fcc Pd (100) on a tetragonal BaAl2Te4 (100) substrate; r2SCAN+rVV10 (remark: this method failed a lab check: work of separation); W_sep 2.17 J m-2
monoclinic La2Si2O7 (011) on a cubic LiBr (100) substrate; r2SCAN+rVV10 with HSE06 band edges; valence band discontinuity ΔEv (positive if higher in La2Si2O7) -1.23 eV; conduction band discontinuity ΔEc (positive if higher in La2Si2O7) -0.418 eV
YThN2 [P4/mmm]; r2SCAN+rVV10; Wad on Cu(001) (r²SCAN+rVV10) 2.20 J m-2; adhesion-to-cohesion ratio for contact with copper (001) at the r²SCAN-rVV10 level 0.54
cubic Ca3BiN (110) on a cubic SrF2 (110) substrate; r2SCAN+rVV10; W_sep 0.823 J m-2; shortest distance across the interface 2.19 Å; interface dipole potential 0.867 eV
orthorhombic TiGe2 (001) on a rhombohedral Bi2Se3 (0001) substrate; r2SCAN+rVV10; shortest distance across the interface 2.70 Å; interface dipole potential -0.381 eV
SrGa2As2O7 [Pnma]; r2SCAN; net magnetization 0.00 Bohr magnetons per atom
cubic AuZn (111) on a hexagonal BaAgP (0001) substrate; r2SCAN+rVV10 (remark: this method failed a lab check: work of separation); W_sep 0.993 J m-2
rhombohedral RbDyS2 (10-14) on a cubic Ge (110) substrate; r2SCAN+rVV10; W_sep 0.618 J m-2; shortest distance across the interface 2.42 Å; interface dipole potential -1.80 eV